Relaxed structures from a DFT study of an O vacancy near the interface of orthorhombic Hf0.5Zr0.5O2(100) on amorphous Al2O3

They can include metastable forms and reference structures, such as a clean host or a free molecule. Learned potentials proposed many of the starting structures, and made any amorphous part.

A periodic cell (Al54Hf25O180Zr25), relaxed in HSE06:
284
Lattice="11.3069 0 0 0.0483 11.343 0 0 0 24.4208" pbc="T T T"
O 6.204 1.6 0.095
O 7.115 3.965 0.05
O 3.617 8.176 0.117
O 7.54 8.671 0.101
O 4.483 10.78 0.093
O 1.385 3.394 0.173
O 4.704 4.496 0.233
O 8.634 6.101 0.179
O 10.073 10.073 0.391
O 8.979 2.183 0.494
O 11.139 6.464 0.519
O 1.809 10.992 0.519
Zr 6.41 11.116 0.946
Zr 1.913 1.64 1.135
Zr 4.147 6.386 1.056
Zr 8.868 4.244 1.155
Zr 11.103 8.319 1.235
Hf 1.078 5.067 1.421
Hf 5.539 3.046 1.466
Hf 7.557 7.212 1.505
Hf 3.247 9.735 1.461
Hf 9.869 0.618 1.552
O 3.779 1.832 1.804
O 8.154 10.962 1.96
O 10.649 4.057 2.083
O 1.539 8.614 2.075
O 5.929 6.188 2.237
O 9.45 7.926 2.42
O 0.416 1.147 2.489
O 2.798 5.65 2.523
O 5.087 10.223 2.462
O 7.306 3.417 2.562
O 6.054 1.225 2.707
O 3.857 8.009 2.735
O 1.626 3.409 2.791
O 8.366 5.672 2.801
O 10.555 10.293 2.873
O 0.384 6.422 3.096
O 7.102 8.554 3.097
O 2.65 10.957 3.114
O 9.398 1.782 3.209
O 4.882 3.959 3.215
Zr 4.348 0.639 3.726
Zr 8.796 9.657 3.708
Zr 11.15 2.895 3.781
Zr 2.115 7.434 3.789
Zr 6.592 5.133 3.864
Hf 7.562 1.847 4.078
Hf 3.076 4.089 4.117
Hf 9.888 6.37 4.077
Hf 5.332 8.653 4.087
Hf 0.806 10.9 4.101
O 3.198 2.03 4.631
O 7.74 11.123 4.63
O 10.025 4.345 4.671
O 5.462 6.623 4.707
O 0.964 8.868 4.655
O 0.16 1.287 5.124
O 2.423 5.833 5.124
O 9.227 8.106 5.086
O 4.701 10.395 5.113
O 6.947 3.54 5.183
O 5.819 1.3 5.377
O 1.327 3.551 5.414
O 8.108 5.833 5.383
O 3.569 8.127 5.384
O 10.392 10.373 5.445
O 8.856 2.038 5.823
O 4.36 4.308 5.839
O 11.142 6.581 5.808
O 6.642 8.867 5.795
O 2.107 11.099 5.828
Zr 1.96 1.789 6.407
Zr 8.755 4.087 6.414
Zr 4.236 6.368 6.41
Zr 11.017 8.634 6.405
Zr 6.518 10.903 6.39
Hf 9.986 0.62 6.725
Hf 5.501 2.879 6.747
Hf 0.97 5.149 6.727
Hf 7.771 7.426 6.714
Hf 3.265 9.701 6.743
O 3.788 1.732 7.307
O 10.587 3.999 7.309
O 6.085 6.275 7.26
O 1.54 8.601 7.305
O 8.321 10.836 7.314
O 0.463 1.119 7.729
O 2.739 5.674 7.707
O 7.269 3.419 7.757
O 9.533 7.959 7.76
O 5.056 10.212 7.789
O 6.148 1.16 8.04
O 8.455 5.679 7.991
O 3.904 7.962 8.005
O 10.651 10.209 8.036
O 1.618 3.398 8.06
O 7.179 8.529 8.448
O 9.416 1.78 8.48
O 4.913 3.992 8.49
O 0.393 6.305 8.45
O 2.7 10.823 8.495
Zr 4.4 0.583 9.048
Zr 6.638 5.162 9.015
Zr 2.133 7.385 9.011
Zr 11.119 2.867 9.051
Zr 8.855 9.716 9.081
Hf 0.837 10.816 9.298
Hf 7.619 1.853 9.419
Hf 3.113 4.004 9.372
Hf 9.896 6.393 9.355
Hf 5.398 8.577 9.405
O 5.395 6.539 9.835
O 3.218 1.971 9.95
O 0.956 8.814 9.925
O 10.091 4.372 10.001
O 7.731 11.175 9.975
O 2.469 5.735 10.241
O 0.216 1.197 10.297
O 7.05 3.596 10.339
O 9.315 8.12 10.414
O 4.758 10.336 10.501
O 8.083 5.889 10.551
O 10.327 10.436 10.629
O 5.755 1.353 10.72
O 1.325 3.482 10.725
O 3.543 8.062 10.666
O 6.796 8.899 11.002
O 8.908 2.029 11.16
O 4.378 4.238 11.237
O 11.137 6.616 11.177
O 2.126 10.93 11.191
Zr 1.885 1.56 11.532
Zr 4.113 6.28 11.642
Zr 11.071 8.758 11.648
Zr 8.636 4.163 11.654
Zr 6.523 10.861 11.701
Hf 0.809 5.056 11.892
Hf 7.885 7.423 11.964
Hf 3.393 9.54 12.117
Hf 10.015 0.613 12.171
Hf 5.329 2.727 12.232
O 5.914 6.845 12.346
O 10.461 4.127 12.658
O 2.361 5.932 12.733
O 8.45 10.681 12.69
O 3.416 1.982 12.775
O 1.509 8.536 12.791
O 0.393 1.641 12.926
O 7.104 3.391 12.961
O 8.333 5.717 13.105
O 9.685 8.086 13.121
O 11.121 10.354 13.111
O 6.106 0.911 13.21
O 5.203 9.795 13.167
O 3.823 7.702 13.433
O 7.397 8.269 13.831
O 9.433 1.977 13.898
Al 10.978 2.978 13.942
O 1.373 3.88 13.906
Al 5.635 7.815 13.891
O 2.866 10.441 13.902
Al 2.116 7.165 14.05
Al 8.68 9.525 14.079
Al 2.886 2.9 14.206
O 4.408 3.799 14.163
Al 1.196 9.912 14.202
Al 7.925 2.732 14.356
O 0.313 6.369 14.475
Al 7.696 5.742 14.748
Al 10.184 7.361 14.73
Al 6.404 0.341 14.846
O 5.949 6.085 14.799
Al 4.207 9.955 15.014
Al 4.486 5.189 15.205
O 7.803 10.591 15.243
O 1.59 8.423 15.289
O 8.134 4.144 15.409
Al 0.974 4.961 15.407
O 2.762 5.816 15.366
O 10.03 9.044 15.393
O 6.98 1.839 15.483
O 5.267 8.54 15.484
O 2.304 2.096 15.555
O 10.829 3.848 15.592
O 0.754 10.962 15.644
O 8.925 6.621 15.752
O 5.062 11.326 15.805
Al 1.625 0.893 16.519
O 3.228 9.948 16.53
Al 10.977 9.965 16.597
Al 9.398 3.924 16.657
O 4.483 4.965 16.965
Al 6.231 8.275 16.959
Al 2.197 8.652 16.952
Al 8.119 10.207 16.974
Al 7.322 1.992 17.179
O 1.173 5.227 17.23
O 9.079 2.285 17.274
O 6.741 6.555 17.43
Al 2.928 5.681 17.478
O 9.754 10.851 17.455
Al 4.328 11.015 17.495
O 7.278 0.309 17.742
Al 8.618 6.751 17.665
O 0.427 1.333 17.77
O 3.057 7.397 17.792
O 0.696 9.165 17.81
O 2.77 0.644 17.856
O 6.483 3.277 17.854
Al 5.982 4.912 17.901
O 5.322 9.426 17.935
O 9.025 5.014 17.991
Al 10.06 1.135 18.241
O 10.329 7.131 18.256
Al 0.227 5.838 18.61
O 5.042 0.323 19
Al 1.619 1.074 19.177
O 3.096 5.347 19.302
Al 0.038 8.336 19.311
Al 6.867 0.117 19.447
O 1.199 6.997 19.508
Al 4.988 9.211 19.617
O 1.66 2.836 19.744
O 5.873 4.956 19.664
O 8.008 6.782 19.731
O 10.173 2.114 19.776
O 10.855 4.734 19.802
Al 3.046 7.245 19.767
O 4.991 7.477 19.881
O 3.214 9.197 19.858
O 8.77 0.176 20.004
Al 9.051 5.125 20.003
O 0.514 11.178 19.999
O 9.826 8.89 20.143
Al 3.033 3.881 20.243
O 4.438 2.844 20.331
O 8.109 3.702 20.335
Al 4.421 1.086 20.446
O 6.798 1.639 20.355
Al 0.069 3.185 20.416
Al 6.316 6.468 20.354
O 6.395 10.033 20.356
O 2.744 0.543 20.512
Al 6.263 3.389 20.477
Al 8.583 1.973 20.641
Al 10.233 10.583 20.669
Al 2.047 10.238 20.759
O 0.816 8.939 20.984
Al 8.915 7.689 21.167
O 9.319 5.984 21.598
O 3.031 7.17 21.815
O 2.493 4.291 21.937
O 4.985 0.307 21.967
O 7.738 8.709 22.031
O 0.199 2.75 22.127
O 6.423 6.261 22.088
Al 6.303 10.306 22.109
O 6.216 3.532 22.289
O 8.72 2.062 22.412
Al 0.27 8.11 22.42
O 2.778 10.095 22.427
O 10.27 10.564 22.42
O 0.466 6.354 22.458
O 5.293 8.895 22.561
Al 2.124 5.9 22.653
Al 3.59 8.552 22.808
Al 1.773 2.978 22.922
O 9.863 7.987 22.901
Al 3.629 0.141 23.113
Al 6.591 7.787 23.117
Al 10.064 5.996 23.316
O 2.719 1.602 23.395
Al 7.276 2.506 23.392
Al 10.171 2.466 23.429
Al 6.055 4.99 23.416
Al 8.837 9.58 23.411
O 7.41 10.862 23.398
O 10.04 4.22 23.793
O 0.803 8.94 23.842
Al 0.231 10.676 23.826
O 11.13 1.09 24.236
O 5.923 6.689 24.34
O 2.427 5.827 24.38

A periodic cell (Al108Hf50O361Zr50, charge +2), relaxed in HSE06:
569
Lattice="11.3553 11.343 0 -11.2586 11.343 0 0 0 24.4208" pbc="T T T"
O 7.174 15.325 0.048
O -7.684 8.176 0.115
O 3.636 8.173 0.101
O -3.765 8.674 0.091
O 7.552 8.661 0.086
O -6.813 10.769 0.085
O 4.508 10.755 0.063
O -5.046 12.94 0.106
O 6.263 12.947 0.098
O -4.136 15.317 0.058
O 1.402 3.404 0.163
O -2.656 6.116 0.174
O 1.469 14.735 0.182
O -6.552 15.832 0.226
O 4.759 15.838 0.228
O -2.609 17.449 0.189
O -1.223 10.077 0.376
O -1.171 21.414 0.396
O -0.142 6.475 0.48
O -9.482 11.001 0.505
O 1.843 10.999 0.485
O -2.295 13.526 0.483
O 9.023 13.539 0.466
O -0.105 17.813 0.51
Zr 4.162 6.379 1.048
Zr -4.897 11.116 0.957
Zr 6.411 11.129 0.969
Zr -9.339 12.992 1.135
Zr 1.97 12.98 1.146
Zr 4.202 17.731 1.056
Zr -2.43 4.262 1.151
Zr -0.199 8.32 1.22
Zr -2.391 15.591 1.17
Zr -0.148 19.662 1.248
Hf 1.087 5.074 1.404
Hf 1.135 16.41 1.423
Hf -3.744 7.22 1.502
Hf -8.052 9.737 1.464
Hf 3.257 9.734 1.456
Hf 9.919 11.97 1.549
Hf -5.718 14.388 1.468
Hf 5.59 14.395 1.467
Hf -3.689 18.565 1.509
Hf -1.389 11.962 1.558
O -7.475 13.175 1.803
O 3.838 13.169 1.799
O -3.147 10.958 1.956
O 8.161 10.967 1.953
O -0.649 4.066 2.071
O 1.542 8.625 2.059
O -0.602 15.4 2.08
O 1.592 19.971 2.08
O -5.373 6.195 2.233
O 5.934 6.205 2.229
O -1.849 7.934 2.407
O -1.806 19.275 2.422
O 0.417 1.153 2.479
O 2.799 5.657 2.502
O -6.218 10.225 2.462
O 5.087 10.233 2.455
O 0.47 12.489 2.489
O 2.847 16.997 2.52
O -3.952 14.764 2.565
O 7.358 14.768 2.56
O -7.448 8.011 2.736
O 3.858 8.018 2.732
O -5.203 12.567 2.712
O 6.108 12.57 2.709
O 1.63 3.413 2.783
O -2.936 5.68 2.796
O 1.678 14.752 2.794
O -2.892 17.02 2.805
O -0.751 10.302 2.87
O -0.705 21.648 2.875
O 0.383 6.434 3.075
O -4.202 8.556 3.096
O 7.103 8.567 3.097
O -8.656 10.963 3.11
O 2.65 10.962 3.101
O 0.43 17.778 3.088
O -1.86 13.131 3.204
O 9.445 13.136 3.197
O -6.376 15.315 3.208
O 4.931 15.306 3.213
Zr -2.508 9.658 3.711
Zr 8.801 9.662 3.718
Zr -6.91 11.981 3.732
Zr 4.397 11.984 3.731
Zr -0.154 2.899 3.777
Zr 2.115 7.437 3.781
Zr -0.107 14.24 3.785
Zr 2.165 18.779 3.792
Zr -4.712 5.137 3.863
Zr -4.667 16.48 3.865
Hf 3.076 4.09 4.113
Hf -1.413 6.372 4.074
Hf -5.972 8.649 4.09
Hf 5.335 8.651 4.092
Hf -10.498 10.9 4.101
Hf 0.809 10.899 4.103
Hf -3.696 13.191 4.083
Hf 7.613 13.196 4.081
Hf 3.125 15.434 4.12
Hf -1.369 17.715 4.084
O -3.565 11.123 4.633
O 7.742 11.129 4.634
O -8.059 13.378 4.631
O 3.244 13.373 4.631
O -1.281 4.347 4.668
O -5.847 6.62 4.711
O 5.462 6.625 4.708
O 0.965 8.866 4.651
O -1.235 15.69 4.671
O 1.01 20.212 4.658
O 0.158 1.288 5.115
O 2.422 5.834 5.112
O -2.079 8.104 5.083
O -6.605 10.392 5.114
O 4.702 10.394 5.113
O 0.207 12.628 5.123
O 2.468 17.176 5.124
O -2.035 19.45 5.089
O -4.317 14.885 5.182
O 6.992 14.887 5.187
O 1.323 3.552 5.41
O -3.199 5.833 5.385
O -7.74 8.125 5.388
O 3.567 8.127 5.39
O -0.915 10.369 5.447
O -5.44 12.642 5.38
O 5.865 12.646 5.376
O 1.37 14.893 5.412
O -3.154 17.178 5.392
O -0.871 21.715 5.448
O -0.162 6.582 5.804
O -4.666 8.864 5.798
O 6.638 8.868 5.804
O -9.199 11.1 5.827
O 2.109 11.097 5.829
O -2.404 13.381 5.824
O 8.904 13.385 5.823
O 4.402 15.648 5.844
O -6.903 15.652 5.84
O -0.119 17.926 5.809
Zr -2.557 4.089 6.418
Zr 4.228 6.366 6.411
Zr -0.296 8.631 6.405
Zr -4.793 10.899 6.393
Zr 6.513 10.905 6.394
Zr -9.304 13.132 6.405
Zr 2.001 13.131 6.408
Zr -2.512 15.429 6.418
Zr 4.277 17.708 6.414
Zr -0.25 19.976 6.407
Hf 0.963 5.146 6.725
Hf -3.544 7.421 6.719
Hf -8.049 9.698 6.745
Hf 3.26 9.698 6.749
Hf -1.28 11.958 6.727
Hf 10.026 11.961 6.726
Hf -5.767 14.219 6.747
Hf 5.547 14.221 6.75
Hf 1.009 16.488 6.728
Hf -3.5 18.766 6.725
O -0.727 4.001 7.313
O -5.229 6.271 7.268
O 6.073 6.275 7.269
O 1.532 8.605 7.315
O -2.992 10.831 7.321
O 8.312 10.834 7.324
O -7.477 13.071 7.31
O 3.834 13.067 7.308
O -0.681 15.34 7.311
O 1.578 19.948 7.313
O 0.452 1.119 7.72
O 2.728 5.677 7.706
O 0.504 12.455 7.728
O 2.777 17.013 7.712
O -1.782 7.954 7.763
O -6.259 10.207 7.794
O 5.05 10.211 7.802
O -4 14.76 7.756
O 7.314 14.762 7.77
O -1.738 19.302 7.766
O -2.861 5.677 8.001
O -7.416 7.958 8.013
O 3.896 7.961 8.019
O -0.664 10.202 8.044
O -5.118 12.496 8.043
O 6.198 12.498 8.038
O -2.819 17.02 8.005
O -0.617 21.55 8.042
O 1.613 3.394 8.057
O 1.657 14.734 8.052
O 0.382 6.304 8.455
O -4.137 8.523 8.458
O 7.166 8.526 8.475
O -8.617 10.818 8.5
O 2.695 10.815 8.511
O -1.851 13.116 8.483
O 9.453 13.119 8.487
O -6.357 15.335 8.495
O 4.953 15.331 8.493
O 0.425 17.645 8.453
Zr -0.195 2.858 9.046
Zr -4.683 5.159 9.023
Zr 2.122 7.383 9.014
Zr -6.866 11.917 9.05
Zr 4.441 11.928 9.044
Zr -0.148 14.204 9.049
Zr -4.634 16.497 9.02
Zr 2.163 18.727 9.015
Zr -2.461 9.703 9.085
Zr 8.856 9.707 9.082
Hf -10.477 10.798 9.301
Hf 0.827 10.8 9.3
Hf 3.102 3.994 9.372
Hf -1.42 6.387 9.361
Hf -5.924 8.571 9.411
Hf 5.382 8.573 9.42
Hf -3.649 13.185 9.418
Hf 7.656 13.193 9.427
Hf 3.146 15.35 9.364
Hf -1.376 17.729 9.365
O -5.926 6.537 9.844
O 5.383 6.539 9.851
O 0.948 8.805 9.946
O 3.254 13.31 9.944
O 0.971 20.145 9.934
O -1.222 4.364 10.015
O -3.583 11.162 9.985
O 7.722 11.162 10.001
O -8.046 13.308 9.952
O -1.182 15.706 10.001
O 2.458 5.729 10.245
O 2.489 17.075 10.242
O 0.205 1.181 10.282
O 0.256 12.522 10.295
O -4.224 14.924 10.336
O -2.002 8.109 10.429
O 7.07 14.929 10.369
O -1.98 19.455 10.422
O -6.563 10.326 10.515
O 4.748 10.337 10.543
O -3.233 5.873 10.563
O -0.986 10.419 10.644
O -3.194 17.214 10.577
O 1.313 3.471 10.716
O -7.787 8.061 10.678
O 3.528 8.073 10.687
O 10.29 10.43 10.654
O -5.515 12.678 10.724
O 5.794 12.695 10.694
O 1.355 14.813 10.708
O -4.529 8.885 11.018
O 6.756 8.885 11.063
O -0.17 6.615 11.19
O -9.203 10.91 11.194
O 2.122 10.911 11.236
O -2.368 13.361 11.166
O 8.94 13.36 11.184
O 4.4 15.592 11.223
O -0.158 17.955 11.186
O -6.905 15.566 11.259
Zr -9.396 12.888 11.513
Zr 1.927 12.893 11.521
Zr 4.096 6.277 11.639
Zr 4.136 17.626 11.647
Zr -2.668 4.155 11.666
Zr -0.241 8.75 11.664
Zr -4.794 10.845 11.698
Zr 6.516 10.864 11.691
Zr -2.648 15.484 11.662
Zr -0.225 20.086 11.66
Hf 0.811 5.05 11.881
Hf 0.835 16.388 11.872
Hf -3.443 7.405 11.975
Hf -3.401 18.733 11.985
Hf -7.943 9.534 12.135
Hf 3.409 9.543 12.155
Hf -1.254 11.94 12.166
Hf 10.045 11.94 12.21
Hf -5.963 14.039 12.236
Hf 5.387 14.093 12.191
O -5.415 6.835 12.361
O 5.899 6.785 12.382
O -0.829 15.455 12.638
O -0.839 4.138 12.682
O 2.343 5.938 12.748
O -2.864 10.667 12.701
O 2.372 17.291 12.722
O 8.394 10.701 12.808
O -7.866 13.26 12.769
O 3.455 13.35 12.754
O 1.525 19.867 12.799
O 0.379 1.639 12.918
O 1.5 8.552 12.858
O 0.432 12.972 12.92
O -4.191 14.724 12.974
O 7.152 14.727 12.98
O -2.989 5.698 13.124
O -1.63 8.071 13.14
O -0.195 10.353 13.137
O -1.63 19.416 13.128
O -0.17 21.68 13.123
O -6.131 9.788 13.207
O -5.148 12.231 13.216
O 6.109 12.285 13.169
O -2.933 17.036 13.156
O 5.219 9.817 13.282
O 3.822 7.707 13.399
O -7.508 7.695 13.454
O -3.923 8.262 13.836
O 1.377 15.26 13.832
O -1.859 1.979 13.928
O 1.384 3.864 13.93
Al -5.688 7.81 13.903
Al 5.603 7.767 13.919
O 7.352 8.194 13.882
O -8.489 10.418 13.928
O -1.846 13.301 13.893
Al -0.303 14.309 13.905
Al -0.317 2.979 13.96
O 2.887 10.444 13.974
Al 2.128 18.501 14.049
Al 2.139 7.175 14.075
Al -2.617 9.499 14.067
Al 8.582 9.477 14.135
Al 2.904 14.31 14.139
O 4.439 15.176 14.133
Al 1.209 9.921 14.213
Al -8.414 14.138 14.215
O -6.871 15.014 14.19
Al 1.195 21.225 14.22
Al -3.368 14.028 14.348
Al 7.986 14.072 14.364
O 0.357 6.421 14.548
O 0.284 17.69 14.506
Al -1.13 7.343 14.749
Al -1.167 18.656 14.736
Al -3.626 5.722 14.77
O 5.896 6.027 14.844
O -5.374 6.082 14.821
Al -4.881 11.621 14.841
Al 6.392 11.675 14.768
Al -3.607 17.027 14.781
Al -7.139 9.925 15.025
Al 4.22 9.937 15.062
Al 4.467 5.068 15.195
Al 4.503 16.542 15.201
O 7.563 10.432 15.331
O -3.516 10.527 15.261
O 1.587 19.739 15.291
Al 1.001 4.963 15.405
O 2.805 5.789 15.361
O 1.764 8.462 15.364
O -1.206 9.036 15.402
O -3.144 15.423 15.442
Al 0.989 16.282 15.392
O 2.762 17.148 15.356
O -1.368 20.331 15.415
O -3.198 4.116 15.458
O 5.143 8.445 15.527
O -6.062 8.515 15.511
O -4.29 13.118 15.488
O 7.081 13.103 15.467
O -9.071 13.325 15.525
O 2.253 13.581 15.51
O -0.473 3.879 15.617
O -0.427 15.114 15.581
O -2.39 6.6 15.748
O -10.682 10.892 15.667
O 0.81 11.001 15.664
O -6.274 11.295 15.812
O 4.992 11.436 15.773
O -2.428 17.944 15.823
O -8.136 9.938 16.543
Al -9.717 12.135 16.531
Al 1.507 12.434 16.483
Al -0.247 9.953 16.598
Al -0.47 21.288 16.615
Al -1.899 3.961 16.691
Al -1.845 15.134 16.654
O 3.473 9.915 16.794
Al -3.083 10.256 16.949
O 4.479 4.809 16.96
Al -5.207 8.143 17.014
Al 2.342 8.645 17.032
O 4.454 16.273 16.955
Al 2.157 19.999 16.952
Al 5.498 7.761 17.116
Al 7.71 10.312 17.064
O 1.256 5.245 17.222
Al -3.951 13.253 17.178
Al 7.368 13.415 17.152
O 1.177 16.544 17.227
O -2.243 2.307 17.33
O -3.464 8.6 17.332
O -2.206 13.527 17.31
Al 4.179 11.398 17.374
O -4.587 17.73 17.444
Al 3.002 5.664 17.473
O -4.668 6.456 17.46
O 9.466 10.731 17.461
O -1.487 10.805 17.464
Al -7.018 10.999 17.496
Al 2.92 17.02 17.461
O 3.587 7.39 17.552
Al -2.741 6.879 17.674
O -3.986 11.566 17.736
Al -2.666 17.871 17.706
O 0.33 1.189 17.796
O 0.82 9.211 17.807
O 6.4 9.195 17.811
O 7.186 11.796 17.837
O 2.752 12.274 17.766
O 0.383 12.714 17.807
O 3.052 18.741 17.777
O 0.632 20.51 17.8
O -5.997 9.418 17.938
O -8.53 11.982 17.855
O 6.438 14.606 17.857
Al -5.306 16.09 17.935
Al 5.93 16.234 17.925
O -2.249 5.093 18
O -4.807 14.469 17.952
O -2.193 16.204 18.003
O -0.986 18.423 18.242
O -0.919 7.184 18.267
Al 10.016 12.432 18.333
Al -1.261 12.409 18.367
Al 0.29 5.9 18.555
Al 0.252 17.159 18.609
O 4.963 11.299 18.968
O -6.232 11.671 18.992
O 1.441 7.11 19.206
Al -9.659 12.428 19.179
Al 1.607 12.459 19.175
O 3.208 5.406 19.303
Al 0.118 8.37 19.277
O 3.115 16.685 19.294
Al 0.031 19.654 19.286
Al 5.207 9.437 19.41
Al -4.43 11.451 19.433
O 1.212 18.348 19.493
O 5.181 7.614 19.644
Al -6.326 9.206 19.625
Al 7.199 11.507 19.565
O 1.693 2.876 19.686
O -3.303 6.814 19.719
O 3.359 9.188 19.741
O -5.39 16.278 19.682
O 5.852 16.283 19.696
O -3.197 18.055 19.671
O -1.103 2.248 19.769
O -0.364 4.839 19.794
Al 3.219 7.293 19.835
O -1.058 13.488 19.841
O 1.709 14.188 19.768
Al 3.073 18.587 19.754
Al -2.216 5.189 19.95
O -6.327 7.469 19.863
O -8.107 9.197 19.85
O -2.405 11.548 19.891
O 8.991 11.6 19.913
O -0.394 16.098 19.856
O 0.524 11.139 19.958
O -10.774 11.204 20.035
Al -2.185 16.43 20.068
O -1.475 20.238 20.115
Al 3.077 3.903 20.222
O -1.409 8.893 20.16
Al 3.116 15.206 20.229
O -3.209 3.793 20.316
Al -4.992 6.461 20.34
Al 6.36 6.475 20.291
O 4.502 14.097 20.25
O -6.802 14.18 20.333
Al 0.131 3.273 20.408
O -4.906 10.03 20.354
O 6.563 10.118 20.377
O 2.787 11.853 20.415
Al 4.467 12.337 20.393
Al -6.852 12.424 20.45
O -4.428 12.938 20.384
O 6.913 13.008 20.358
O -3.157 15.031 20.357
O -8.523 11.902 20.511
Al 0.14 14.558 20.469
Al -4.985 14.701 20.506
Al 6.306 14.739 20.493
Al 2.124 10.191 20.681
Al 10.326 10.533 20.702
Al -1.05 10.587 20.657
Al -2.658 13.322 20.663
Al 8.702 13.478 20.654
Al -9.26 10.245 20.759
O 0.931 8.86 20.921
O 0.804 20.314 20.973
Al -2.377 7.705 21.154
Al -2.312 19.023 21.191
O -1.951 6.008 21.57
O -1.965 17.317 21.633
O 3.143 7.162 21.756
O 3.057 18.532 21.802
O 2.521 4.311 21.905
O 5.032 11.621 21.922
O 2.599 15.629 21.93
O -3.553 8.716 22.024
O 7.754 8.681 22.024
O -6.283 11.641 21.961
O -4.864 17.61 22.03
O 0.24 2.792 22.111
O -4.872 6.258 22.075
Al -5.006 10.313 22.112
Al 6.319 10.307 22.132
O 0.285 14.113 22.163
O -5.017 14.85 22.306
O 6.271 14.855 22.294
O 0.516 6.398 22.399
Al 0.278 8.148 22.395
O -8.53 10.093 22.418
O 2.823 10.08 22.359
O -0.993 10.561 22.397
O 10.256 10.574 22.436
O -2.506 13.393 22.421
O 8.805 13.447 22.402
O 0.525 17.678 22.446
Al 0.352 19.436 22.428
O -6.009 8.888 22.541
O 5.327 8.887 22.532
Al 2.164 5.922 22.624
Al 2.19 17.235 22.646
Al -7.711 8.554 22.81
Al 3.637 8.56 22.803
Al 1.811 2.999 22.916
O -1.426 7.997 22.899
Al 1.869 14.331 22.934
O -1.369 19.331 22.882
Al -4.706 7.784 23.105
Al 6.609 7.766 23.098
Al -7.633 11.482 23.119
Al 3.686 11.471 23.106
Al -1.223 6.018 23.302
Al -1.179 17.336 23.341
Al -1.096 2.492 23.426
Al -2.47 9.579 23.415
Al 8.848 9.58 23.42
O -3.884 10.868 23.386
O 7.432 10.867 23.393
O 2.796 12.939 23.367
O -8.519 12.958 23.388
Al -3.936 13.836 23.434
Al -1.063 13.815 23.444
Al 7.368 13.851 23.425
Al -5.199 16.32 23.403
Al 6.108 16.332 23.412
O -1.243 4.242 23.783
O 0.829 8.961 23.815
Al 0.248 10.689 23.825
O -1.207 15.563 23.806
O 0.865 20.285 23.841
Al 0.292 22.021 23.837
O -0.167 1.101 24.228
O -0.12 12.438 24.249
O 2.446 5.835 24.346
O -5.379 6.688 24.329
O 5.938 6.665 24.309
O 2.485 17.168 24.371
